First-principles data

According to LAK on r2SCAN geometries, a Zn atom (neighbours O at 1.97, 1.99, 2.00 and 2.01 Å; nearest metal Zn at 2.64 Å; 4.08 Å from the defect) at an O vacancy (charge +1; the missing O was bonded to 1 In and 3 Zn; nearest metals In at 1.6 Å, Zn at 2.0 Å, Zn at 2.2 Å, Zn at 2.6 Å and Zn at 3.0 Å) in amorphous InGaZnO_x (In/Ga/Zn molar ratio 5/1/6) (remark: not checked against measurements; a learned potential made the glass; the isotropic part lacks core polarization; this form is never the stable one in HSE06) has an isotropic ⁶⁷Zn hyperfine coupling constant of 9.9 MHz, a smallest-magnitude principal value of the ⁶⁷Zn hyperfine tensor of 8.9 MHz, a principal value of A(⁶⁷Zn) with the second-largest magnitude of 9.3 MHz and a ⁶⁷Zn hyperfine tensor eigenvalue of greatest magnitude of 11.3 MHz.

According to LAK on r2SCAN geometries, a Zn atom (neighbours O at 1.98, 2.00, 2.02 and 2.02 Å; nearest metal Zn at 2.78 Å; 5.06 Å from the defect) at an O vacancy (charge +1; the missing O was bonded to 1 In, 1 Ga and 1 Zn; nearest metals In at 1.8 Å, Zn at 2.0 Å, Ga at 2.8 Å, In at 3.6 Å and Zn at 4.0 Å) in amorphous InGaZnO4 of low density (4.75 g/cm³) (remark: not checked against measurements; a learned potential made the glass; the isotropic part lacks core polarization; this form is never the stable one in HSE06) has an isotropic ⁶⁷Zn hyperfine coupling constant of 3.7 MHz, a smallest-magnitude principal value of the ⁶⁷Zn hyperfine tensor of 2.7 MHz, a principal value of A(⁶⁷Zn) with the second-largest magnitude of 3.0 MHz and a ⁶⁷Zn hyperfine tensor eigenvalue of greatest magnitude of 5.4 MHz.

At the HSE06 on r2SCAN geometries level, a Zn atom (neighbours O at 1.89, 1.97 and 2.04 Å; nearest metal Ga at 2.61 Å; 2.54 Å from the defect) at an O vacancy holding one H (charge 0; as H on metal; the missing O was bonded to 2 Ga and 1 Zn; nearest metals Ga at 1.9 Å, Ga at 2.0 Å, Ga at 2.5 Å, Zn at 2.5 Å and Zn at 3.1 Å) in gallium zinc oxide (amorphous, 1 Ga per 5 Zn) (remark: not checked against measurements; a learned potential made the glass; the isotropic part lacks core polarization; this form is never the stable one in HSE06) shows an isotropic ⁶⁷Zn hyperfine coupling constant of 112 MHz, a smallest-magnitude principal value of the ⁶⁷Zn hyperfine tensor of 100 MHz, a principal value of A(⁶⁷Zn) with the second-largest magnitude of 111 MHz and a ⁶⁷Zn hyperfine tensor eigenvalue of greatest magnitude of 125 MHz.

According to HSE06 on r2SCAN geometries, a Zn atom (neighbours O at 1.93, 1.99 and 2.01 Å; nearest metal Zn at 2.69 Å; 2.11 Å from the defect) at an O vacancy holding one H (charge 0; as H on metal; the missing O was bonded to 1 Ga and 2 Zn; nearest metals Ga at 1.8 Å, Zn at 1.9 Å, Zn at 2.1 Å, Zn at 3.0 Å and Ga at 3.4 Å) in gallium zinc oxide (amorphous, 1 Ga per 2 Zn) (remark: not checked against measurements; a learned potential made the glass; the isotropic part lacks core polarization; this form is never the stable one in HSE06) has an isotropic ⁶⁷Zn hyperfine coupling constant of 120 MHz, a smallest-magnitude principal value of the ⁶⁷Zn hyperfine tensor of 108 MHz, a principal value of A(⁶⁷Zn) with the second-largest magnitude of 113 MHz and a ⁶⁷Zn hyperfine tensor eigenvalue of greatest magnitude of 139 MHz.

According to r2SCAN, a Zn atom (neighbours O at 1.90 and 1.95 Å; nearest metal Ga at 2.82 Å; 1.78 Å from the defect) at an O vacancy holding one H (charge 0; as H on metal; the missing O was bonded to 1 Ga and 3 Zn; nearest metals Zn at 1.8 Å, Ga at 1.8 Å, Zn at 2.9 Å, Zn at 3.4 Å and Zn at 3.4 Å) in amorphous InGaZnO_x (In/Ga/Zn molar ratio 1/1/2) (remark: not checked against measurements; a learned potential made the glass; the isotropic part lacks core polarization; this form is never the stable one in HSE06) has an isotropic ⁶⁷Zn hyperfine coupling constant of 263 MHz, a smallest-magnitude principal value of the ⁶⁷Zn hyperfine tensor of 250 MHz, a principal value of A(⁶⁷Zn) with the second-largest magnitude of 257 MHz and a ⁶⁷Zn hyperfine tensor eigenvalue of greatest magnitude of 282 MHz.

At the r2SCAN level, a Zn atom (neighbours O at 1.90, 1.91 and 1.99 Å; H at 1.70 Å; nearest metal Zn at 2.78 Å; 1.7 Å from the defect) at an O vacancy holding two H (charge +1; as two H on metals; the missing O was bonded to 2 In and 2 Zn; nearest metals Zn at 1.8 Å, Zn at 2.4 Å, In at 2.5 Å, In at 2.6 Å and Zn at 2.7 Å) in amorphous In-Zn oxide (In:Zn = 1:3) (remark: a learned potential made the glass; the structure isn't a minimum in HSE06; the isotropic part lacks core polarization; this form is never the stable one in HSE06) shows an isotropic ⁶⁷Zn hyperfine coupling constant of -58.3 MHz, a smallest-magnitude principal value of the ⁶⁷Zn hyperfine tensor of -47.7 MHz, a principal value of A(⁶⁷Zn) with the second-largest magnitude of -52.1 MHz and a ⁶⁷Zn hyperfine tensor eigenvalue of greatest magnitude of -75.2 MHz.

According to LAK on r2SCAN geometries, a Zn atom (neighbours O at 1.91, 2.00 and 2.04 Å; nearest metal In at 3.05 Å; 1.99 Å from the defect) at an O vacancy (charge +1; the missing O was bonded to 1 In and 2 Zn; nearest metals In at 2.0 Å, Zn at 2.0 Å, Zn at 2.5 Å, In at 3.4 Å and In at 3.4 Å) in amorphous InGaZnO_x (In/Ga/Zn molar ratio 1/3/2) (remark: not checked against measurements; a learned potential made the glass; the isotropic part lacks core polarization; this form is never the stable one in HSE06) has an isotropic ⁶⁷Zn hyperfine coupling constant of 132 MHz, a smallest-magnitude principal value of the ⁶⁷Zn hyperfine tensor of 125 MHz, a principal value of A(⁶⁷Zn) with the second-largest magnitude of 126 MHz and a ⁶⁷Zn hyperfine tensor eigenvalue of greatest magnitude of 145 MHz.

At the LAK on r2SCAN geometries level, a Zn atom (neighbours O at 1.97, 2.04 and 2.06 Å; nearest metal Zn at 2.74 Å; 1.7 Å from the defect) with the most spin in its sphere at an O vacancy (charge +1; the missing O was bonded to 1 In and 3 Zn; nearest metals Zn at 1.7 Å, Zn at 1.7 Å, Zn at 1.9 Å, In at 2.4 Å and Ga at 3.6 Å) in amorphous In-Ga-Zn oxide (In:Ga:Zn = 1:1:4) (remark: not checked against measurements; a learned potential made the glass; the isotropic part lacks core polarization; this form is never the stable one in HSE06) shows an isotropic ⁶⁷Zn hyperfine coupling constant of 287 MHz, a smallest-magnitude principal value of the ⁶⁷Zn hyperfine tensor of 278 MHz, a principal value of A(⁶⁷Zn) with the second-largest magnitude of 279 MHz and a ⁶⁷Zn hyperfine tensor eigenvalue of greatest magnitude of 303 MHz.

At the LAK on r2SCAN geometries level, a Zn atom (neighbours O at 1.86, 1.91 and 1.99 Å; H at 1.71 Å; nearest metal Zn at 2.69 Å; 1.71 Å from the defect) at interstitial H (charge 0; as H on metal; nearest metals Zn at 1.7 Å, Zn at 1.8 Å, Zn at 2.1 Å, Zn at 3.5 Å and Ga at 3.5 Å) in amorphous In-Ga-Zn oxide (In:Ga:Zn = 2:1:3) (remark: a learned potential made the glass; the structure isn't a minimum in HSE06; the isotropic part lacks core polarization; this form is never the stable one in HSE06) shows an isotropic ⁶⁷Zn hyperfine coupling constant of -22.2 MHz, a smallest-magnitude principal value of the ⁶⁷Zn hyperfine tensor of -8.0 MHz, a principal value of A(⁶⁷Zn) with the second-largest magnitude of -26.5 MHz and a ⁶⁷Zn hyperfine tensor eigenvalue of greatest magnitude of -32.2 MHz.

According to HSE06 on r2SCAN geometries, a Zn atom (neighbours O at 1.91, 1.92, 2.06 and 2.29 Å; nearest metal Ga at 2.95 Å; 4.7 Å from the defect) at an O vacancy (charge +1; the missing O was bonded to 1 Ga and 3 Zn; nearest metals Ga at 1.8 Å, Zn at 1.9 Å, Zn at 2.3 Å, Zn at 2.7 Å and Zn at 3.0 Å) in amorphous InGaZnO_x (In/Ga/Zn molar ratio 1/3/6) (remark: not checked against measurements; a learned potential made the glass; the isotropic part lacks core polarization; this form is never the stable one in HSE06) has an isotropic ⁶⁷Zn hyperfine coupling constant of 13.0 MHz, a smallest-magnitude principal value of the ⁶⁷Zn hyperfine tensor of 12.5 MHz, a principal value of A(⁶⁷Zn) with the second-largest magnitude of 12.6 MHz and a ⁶⁷Zn hyperfine tensor eigenvalue of greatest magnitude of 13.7 MHz.

At the LAK on r2SCAN geometries level, a Zn atom (neighbours O at 1.94, 2.03 and 2.07 Å; H at 1.72 and 1.77 Å; nearest metal Zn at 2.82 Å; 1.72 Å from the defect) at an O vacancy holding two H (charge +1; as two H on metals; the missing O was bonded to 4 In and 1 Zn; nearest metals Zn at 1.9 Å, In at 2.4 Å, In at 2.6 Å, In at 2.8 Å and In at 2.8 Å) in amorphous In-Zn oxide (In:Zn = 5:1) (remark: a learned potential made the glass; the structure isn't a minimum in HSE06; the isotropic part lacks core polarization; this form is never the stable one in HSE06) shows an isotropic ⁶⁷Zn hyperfine coupling constant of -55.7 MHz, a smallest-magnitude principal value of the ⁶⁷Zn hyperfine tensor of -40.9 MHz, a principal value of A(⁶⁷Zn) with the second-largest magnitude of -57.3 MHz and a ⁶⁷Zn hyperfine tensor eigenvalue of greatest magnitude of -69.1 MHz.

According to r2SCAN, a Zn atom (neighbours O at 1.95, 1.95, 1.97 and 2.06 Å; H at 2.03 Å; nearest metal Zn at 2.92 Å; 2.03 Å from the defect) at interstitial H (charge 0; as H on metal; nearest metals Zn at 2.0 Å, Zn at 2.1 Å, Ga at 2.8 Å, Zn at 2.9 Å and Ga at 3.0 Å) in amorphous In-Ga-Zn oxide (In:Ga:Zn = 2:2:1) (remark: a learned potential made the glass; the isotropic part lacks core polarization; this form is never the stable one in HSE06) has an isotropic ⁶⁷Zn hyperfine coupling constant of -36.5 MHz, a smallest-magnitude principal value of the ⁶⁷Zn hyperfine tensor of -29.8 MHz, a principal value of A(⁶⁷Zn) with the second-largest magnitude of -38.0 MHz and a ⁶⁷Zn hyperfine tensor eigenvalue of greatest magnitude of -41.8 MHz.